{"compound": "Ti3Sc", "system": "(001) film, ~9 Å thick ({0001} of the parent hexagonal lattice), outermost Sc replaced by Y", "method": "PBEsol", "electron work function [eV]": 3.6}
{"compound": "Ti2Ru3Ni2Al3", "space_group": "P4mm", "method": "PBEsol", "elastic tensor component C33 [GPa]": 373.2, "elastic tensor component C44 [GPa]": 97.96, "Poisson's ratio (Voigt–Reuss–Hill average)": 0.275, "longitudinal wave velocity of the polycrystalline aggregate [km s⁻¹]": 6.752, "transverse acoustic velocity vT in polycrystalline form [km s⁻¹]": 3.764, "elastic-constant Debye temperature TD [K]": 529.0}
{"compound": "YLuS3", "space_group": "Cmcm", "method": "PBEsol", "cell volume per atom [A^3/atom]": 21}
{"compound": "ordered IrGa0.75Al0.25", "space_group": "P4/mmm, tetragonal", "system": "neutral Al-on-Ga antisite (site 2 of 2), simulation box of 32 atoms", "method": "r2SCAN", "DOS near EF (about ±0.4 eV) [states/eV per atom]": 0.289}
{"compound": "monoclinic ferric arsenate(001)", "system": "film thickness 11.0 Å", "method": "r2SCAN", "remark": "not the ground state", "electron affinity (EA) [eV]": 6.2}
{"compound": "ferrous sulfate (FeSO4)", "space_group": "Pmn21, orthorhombic", "system": "neutral O-site vacancy (site 2 of 3), simulation box of 24 atoms", "method": "HSE06", "remark": "not the ground state", "mean outward relaxation of the nearest neighbours around the defect [Å]": -0.211, "maximum change in position of a host atom [Å]": 0.359}
{"compound": "Ni3PtCo2Fe2", "space_group": "Pmm2, orthorhombic", "system": "neutral Fe-site vacancy (next to 2 Co, 6 Ni and 4 Pt), simulation box of 32 atoms", "method": "r2SCAN", "mean outward relaxation of the nearest neighbours around the defect [Å]": -0.024, "maximum change in position of a host atom [Å]": 0.105}
{"compound": "Ti2Pd3", "space_group": "Cmcm", "system": "(100) surface, 7.0 Å film", "method": "HSE06", "calculated energy band gap [eV]": 0.0}
{"compound": "NbZr3Se8", "space_group": "R-3m, rhombohedral", "system": "sheet, 1 layer thick", "method": "r2SCAN+D3(BJ)", "electron work function [eV]": 5.2}
{"compound": "In6O", "space_group": "R-3m, rhombohedral", "method": "HSE06", "remark": "doubtful", "DOS near EF (about ±0.4 eV) [states/eV per atom]": 0.168}
{"compound": "Ir7Mo", "space_group": "Fm-3m, cubic", "system": "neutral Ir-site vacancy (next to 10 Ir and 2 Mo), Ir-rich environment, 32 atoms per supercell", "method": "MACE-MPA-0 (machine-learned potential)", "ΔEf [eV]": 2.3}
{"compound": "ZnHg2Se3", "space_group": "P3m1, trigonal", "system": "neutral Se-site vacancy (next to 3 Hg and 1 Zn), simulation box of 24 atoms", "method": "OFR2", "calculated occupied-unoccupied gap [eV]": 0.146}
{"compound": "Yb2AgAuIn4", "space_group": "Amm2", "method": "AM05", "remark": "doubtful: it includes the strain energy of another functional's geometry", "formation energy from the elements [eV per atom]": -0.5}
{"compound": "Pd5LaP", "space_group": "P4/mmm, tetragonal", "system": "Ba replacing La, 1 out of 4", "method": "HSE06", "substitutional energy [eV]": 1.9}
{"compound": "RuBa2LiO6(110)", "space_group": "Fm-3m, cubic", "system": "film thickness 11.3 Å", "method": "HSE06", "valence band maximum below the vacuum level [eV]": 6.1}
{"compound": "InAuTe4", "space_group": "P-1, triclinic", "method": "PBEsol", "incompressibility [GPa]": 50}
{"compound": "Ni3Nb", "space_group": "P63/mmc, hexagonal", "method": "HSE06", "incompressibility [GPa]": 230}
{"compound": "YLaP2(10-10)", "space_group": "R-3m, rhombohedral", "system": "film thickness 10.6 Å", "method": "r2SCAN", "average nearest-neighbor distance ⟨dNN⟩ [Å]": 2.738, "separation of the film's two opposite outermost atomic planes [Å]": 9.300, "minimum interatomic distance [Å]": 2.601}
{"compound": "PtRh2MgB", "space_group": "P4/mmm, tetragonal", "system": "P replacing B, 1 out of 8", "method": "HSE12s", "DOS near EF (about ±0.4 eV) [states/eV per atom]": 0.443}
{"compound": "VPdNi4", "space_group": "F-43m", "system": "Zn substituting for Pd, 1 in 4", "method": "PBEsol", "substitutional energy [eV]": 0.1}
{"compound": "delafossite copper gallium oxide(10-10)", "space_group": "R-3m, rhombohedral", "system": "film thickness 5.1 Å", "method": "r2SCAN+D4", "remark": "doubtful", "electron work function [eV]": 5.0}
{"compound": "Ti2Co", "space_group": "I4/mmm", "method": "HSE06", "DOS near EF (about ±0.4 eV) [states/eV per atom]": 0.569, "spin polarisation of the electronic states near the Fermi level [%]": 16.31, "max. atomic spin moment ms [Bohr magnetons]": 1.653}
{"compound": "IrNaK2Cl6", "space_group": "I4/m, tetragonal", "system": "S replacing Cl (2-fold site), 1 out of 18", "method": "HSE06", "calculated largest spacing between adjacent energy levels near the Fermi level [eV]": 1.257, "calculated occupied-unoccupied gap [eV]": 1.180, "total magnetic moment per cell [Bohr magnetons]": 1, "max. atomic spin moment ms [Bohr magnetons]": 0.381}
{"compound": "NiZrB4", "space_group": "Cmmm, orthorhombic", "system": "Pt replacing Ni, 1 out of 4", "method": "MS-PBEl", "DOS near EF (about ±0.4 eV) [states/eV per atom]": 0.292}